Within HISS, a sheet of Ti2ZrMoTe8 in P2/m (1 layer) (remark: not the ground state) is found to have a net magnetic moment μ of 0.2 μB/atom.
Within DFT (LDA), a (11-20)-oriented surface of CoPt3Cu3 in R3m (4.0 Å thick) is found to have a net magnetic moment μ of 0.4 μB/atom.
Mn2Co4ZnIn in P4/mmm was studied in WC, where its net magnetic moment μ equals 1.0 μB/atom.
A (110)-oriented surface of HfZrRuCo in F-43m (4.5 Å thick) was studied in EV93, where its net magnetic moment μ equals 0.0 μB/atom.
The (110) surface of Hf3TaFe4 in P4/mmm (10.9 Å film) was studied in DFT (r2SCAN), where its net magnetic moment μ equals 0.4 μB/atom.
Within DFT (r2SCAN), La3CrO in Pm-3m is found to have a net magnetic moment μ of 0.7 μB/atom.
A nanosheet of LiCrBr4 in P2/m (2-layer stack) was studied in hybrid DFT (HSE06), where its net magnetic moment μ equals 0.5 μB/atom.
Within v2-sregTM, Cd4FeOSe4 in I-4 is found to have a net magnetic moment μ of 0.4 μB/atom.